At the r²SCAN level, ScMg2Au2Zn2 [R-3m] shows a V_zz(Au) of 23.5 ×10²¹ V/m², a η of the EFG at Au of 0.00, an Au NQCC (absolute value) of 311 MHz and a highest ν_NQR(Au) of 155 MHz.
At the r²SCAN level, Hf2ZrNiIr2Al3 [Amm2] shows a V_zz(Hf) of 17.1 ×10²¹ V/m², a Hf NQCC (absolute value) of 1395 MHz and a highest ν_NQR(Hf) of 299 MHz.
According to r²SCAN, K3LiIrO4 [C2/c] has a V_zz(Ir) of 52.5 ×10²¹ V/m² and a η of the EFG at Ir of 0.10.
According to r²SCAN, Mg3Pd4Au [Pmmm] has a V_zz(Au) of 8.23 ×10²¹ V/m², a η of the EFG at Au of 0.48, an Au NQCC (absolute value) of 109 MHz and a highest ν_NQR(Au) of 56.5 MHz.
At the r²SCAN level, Y2PtZn [Amm2] shows a V_zz(Pt) of 22.0 ×10²¹ V/m² and a η of the EFG at Pt of 0.66.
At the r²SCAN level, HgSnGeO5 [C2/c] shows a V_zz(Hg) of 34.8 ×10²¹ V/m², a η of the EFG at Hg of 0.98, a Hg NQCC (absolute value) of 325 MHz and a highest ν_NQR(Hg) of 187 MHz.
According to r²SCAN, BaAu2GaSn [I-4m2] has a V_zz(Au) of 8.56 ×10²¹ V/m² and a η of the EFG at Au of 0.17.
At the r²SCAN level, La2Ir2Al [Immm] shows a V_zz(Ir) of 32.4 ×10²¹ V/m² and a η of the EFG at Ir of 0.85.